First-principles data

rev-vdW-DF2 gives the reaction Ta(N(CH3)2)3(NH3)* → Ta(N(CH3)2)3* + NH3* on N-terminated ε-TaN(10-11) a Ta–N distance in the transition state, breaking bond of 3.56 Å, an imaginary frequency of the transition state (magnitude, rigid slab) of 88 cm⁻¹, a net adsorbate charge at the transition state from Bader analysis of 0.04 e and a ZPE correction to Ea,fwd of -0.05 eV.

rev-vdW-DF2 gives the reaction Ta((CH3)3CN)(CH3NCH2)(N(CH3)2)2* → Ta((CH3)3CN)(N(CH3)2)2* + CH3NCH2* on Si-terminated TaSi2(10-12) a Ta–N distance in the transition state, breaking bond of 3.40 Å, an imaginary frequency of the transition state (magnitude, rigid slab) of 99 cm⁻¹, a net adsorbate charge at the transition state from Bader analysis of -0.95 e and a ZPE correction to Ea,fwd of -0.01 eV.